Computed values

## Y$_{2}$ScNiCu$_{2}$Al$_{3}$ (Amm2), neutral Al interstitial ($\mathrm{Al_{i}}$), supercell size: 36 atoms
OFR2 results
average DOS within approximately ±0.4 eV of the Fermi level: 0.606 states/eV per atom

## monoclinic LuScH2O2Se2 (Pm)
hybrid DFT (HSE06) results
volume: 15.2 A^3/atom